Computed values

DD-RSH-CAM predicts that Mn(i) in CuAu-I GaAlAs2 (alloy with an ordered atomic arrangement) has a distance from the Mn atom to its nearest neighbour, As (charge +2) of 2.54 Å, a distance from the Mn atom to its nearest neighbour, As (charge +1) of 2.50 Å and a distance from the Mn atom to its nearest neighbour, As (charge 0) of 2.54 Å.